LAK on r2SCAN geometries predicts that an O atom (bonded to 2 In and 1 Zn; 3.00 Å from the defect) at interstitial H (charge -1; as H on metal; nearest metals In at 1.8 Å, In at 1.9 Å, Zn at 2.2 Å, Zn at 3.5 Å and In at 3.5 Å) in amorphous In-Zn oxide (In:Zn = 5:1) (remark: such values missed their lab check; a learned potential made the glass; usually not the lowest form at this charge) has a nuclear quadrupole coupling constant C_Q of ¹⁷O of 3.68 MHz.